DFT results

At the an optimally tuned hybrid (PBE-based) level, β-Mg2P2O7 in C2/m shows a computed excess of the least direct gap over the band gap, by the optimally tuned hybrid of 0.26 eV, a tuned share of exact exchange at short range of 36.8 % and a spread of the Wannier function that it's tuned on of 0.96 Å².
According to an optimally tuned hybrid (PBE-based, with a spin-orbit correction), AlGeSe3 in P-31m has a computed excess of the least direct gap over the band gap, by the optimally tuned hybrid of 0.31 eV.
At the an optimally tuned hybrid (PBE-based, with a spin-orbit correction) level, Rh2O3 in R-3c shows a computed excess of the least direct gap over the band gap, by the optimally tuned hybrid of 0.20 eV.
At the an optimally tuned hybrid (PBE-based, with a spin-orbit correction) level, Ba2(O2)F2 in C2/m shows a computed excess of the least direct gap over the band gap, by the optimally tuned hybrid of 0.00 eV.
According to an optimally tuned hybrid (PBE-based, with a spin-orbit correction), MgZn3O4 in Cm has a computed excess of the least direct gap over the band gap, by the optimally tuned hybrid of 0.00 eV.
According to an optimally tuned hybrid (PBE-based, with a spin-orbit correction), Cd4TeSe3 in P-43m has a computed excess of the least direct gap over the band gap, by the optimally tuned hybrid of 0.00 eV.
According to an optimally tuned hybrid (PBE-based, with a spin-orbit correction), Cs3InO3 in C2/m has a computed excess of the least direct gap over the band gap, by the optimally tuned hybrid of 0.02 eV.
At the an optimally tuned hybrid (PBE-based, with a spin-orbit correction) level, RbCdGeAs2 in P-1 shows a computed excess of the least direct gap over the band gap, by the optimally tuned hybrid of 0.09 eV.
According to an optimally tuned hybrid (PBE-based, with a spin-orbit correction), LaCu3Se3 in P-31m has a computed excess of the least direct gap over the band gap, by the optimally tuned hybrid of 0.22 eV.
According to an optimally tuned hybrid (PBE-based, with a spin-orbit correction), CuCdVO4 in Cmcm has a computed excess of the least direct gap over the band gap, by the optimally tuned hybrid of 0.09 eV.
According to an optimally tuned hybrid (PBE-based, with a spin-orbit correction), wurtzite-derived orthorhombic ZnSnN2 in Pna2_1 has a computed excess of the least direct gap over the band gap, by the optimally tuned hybrid of 0.00 eV.
According to an optimally tuned hybrid (PBE-based, with a spin-orbit correction), ZnGa2S4 in P-42m has a computed excess of the least direct gap over the band gap, by the optimally tuned hybrid of 0.00 eV.
According to an optimally tuned hybrid (PBE-based), P4O6 in P2_1/m has a computed excess of the least direct gap over the band gap, by the optimally tuned hybrid of 0.06 eV, a tuned share of exact exchange at short range of 47.4 % and a spread of the Wannier function that it's tuned on of 5.76 Å².
According to an optimally tuned hybrid (PBE-based, with a spin-orbit correction), Li2BrCl in P3m1 has a computed excess of the least direct gap over the band gap, by the optimally tuned hybrid of 0.00 eV.
At the an optimally tuned hybrid (PBE-based) level, NdCuS2 in P2_1/c (remark: 4f levels left out) shows a computed excess of the least direct gap over the band gap, by the optimally tuned hybrid of 0.00 eV, a tuned share of exact exchange at short range of 27.8 % and a spread of the Wannier function that it's tuned on of 2.47 Å².
According to an optimally tuned hybrid (PBE-based, with a spin-orbit correction), Zn2TaN3 in Cmc2_1 has a computed excess of the least direct gap over the band gap, by the optimally tuned hybrid of 0.08 eV.
According to an optimally tuned hybrid (PBE-based, with a spin-orbit correction), In3SbS6 in P2_1/m has a computed excess of the least direct gap over the band gap, by the optimally tuned hybrid of 0.03 eV.
At the an optimally tuned hybrid (PBE-based, with a spin-orbit correction) level, LaB2O4Cl in P-1 shows a computed excess of the least direct gap over the band gap, by the optimally tuned hybrid of 0.00 eV.
At the an optimally tuned hybrid (PBE-based, with a spin-orbit correction) level, Li2Ba4Cd3As6 in Cmcm shows a computed excess of the least direct gap over the band gap, by the optimally tuned hybrid of 0.05 eV.
According to an optimally tuned hybrid (PBE-based, with a spin-orbit correction), CsZn4P3 in P4/mmm has a computed excess of the least direct gap over the band gap, by the optimally tuned hybrid of 0.00 eV.
At the an optimally tuned hybrid (PBE-based) level, monoclinic Dy2O3 in C2/m (remark: 4f levels left out) shows a computed excess of the least direct gap over the band gap, by the optimally tuned hybrid of 0.20 eV, a tuned share of exact exchange at short range of 26.0 % and a spread of the Wannier function that it's tuned on of 1.20 Å².
At the an optimally tuned hybrid (PBE-based, with a spin-orbit correction) level, La2Si3O9 in P6_3/m shows a computed excess of the least direct gap over the band gap, by the optimally tuned hybrid of 0.24 eV.
At the an optimally tuned hybrid (PBE-based) level, Ca3Al2O6 in P21 shows a computed excess of the least direct gap over the band gap, by the optimally tuned hybrid of 0.08 eV, a tuned share of exact exchange at short range of 33.8 % and a spread of the Wannier function that it's tuned on of 1.00 Å².
At the an optimally tuned hybrid (PBE-based, with a spin-orbit correction) level, NaGe2N3 in Cmc2_1 shows a computed excess of the least direct gap over the band gap, by the optimally tuned hybrid of 0.13 eV.
At the an optimally tuned hybrid (PBE-based, with a spin-orbit correction) level, GeSi3 in P-4m2 shows a computed excess of the least direct gap over the band gap, by the optimally tuned hybrid of 0.28 eV.
According to an optimally tuned hybrid (PBE-based, with a spin-orbit correction), Zn3Mo2O9 in P21/m has a computed excess of the least direct gap over the band gap, by the optimally tuned hybrid of 0.08 eV.
According to an optimally tuned hybrid (PBE-based), CaTi3O7 in Pnma has a computed excess of the least direct gap over the band gap, by the optimally tuned hybrid of 0.00 eV, a tuned share of exact exchange at short range of 26.8 % and a spread of the Wannier function that it's tuned on of 1.01 Å².
According to an optimally tuned hybrid (PBE-based, with a spin-orbit correction), Li2TaNbO6 in R3 has a computed excess of the least direct gap over the band gap, by the optimally tuned hybrid of 0.07 eV.
According to an optimally tuned hybrid (PBE-based, with a spin-orbit correction), Ba3Zr2O7 in I4/mmm has a computed excess of the least direct gap over the band gap, by the optimally tuned hybrid of 0.13 eV.
According to an optimally tuned hybrid (PBE-based, with a spin-orbit correction), spinel MgRh2O4 in Fd-3m has a computed excess of the least direct gap over the band gap, by the optimally tuned hybrid of 0.00 eV.
At the an optimally tuned hybrid (PBE-based) level, PrB2O4Cl in P-1 (remark: 4f levels left out) shows a computed excess of the least direct gap over the band gap, by the optimally tuned hybrid of 0.01 eV, a tuned share of exact exchange at short range of 44.4 % and a spread of the Wannier function that it's tuned on of 1.45 Å².
At the an optimally tuned hybrid (PBE-based, with a spin-orbit correction) level, NaYMgWO6 in Pc shows a computed excess of the least direct gap over the band gap, by the optimally tuned hybrid of 0.01 eV.